Calculated properties

| formula | symmetry | system | method | remark | result |
|---|---|---|---|---|---|
| TiZrNi2 | C2/m | at 2.5 GPa | v2-sregTM | - | DOS near EF (about ±0.2 eV) 0.619 states/eV per atom |
| NiAs-type ZrTe | P6_3/mmc | - | HSE06 hybrid DFT | doubtful | average electron speed at the Fermi level 5.213 10⁵ m/s |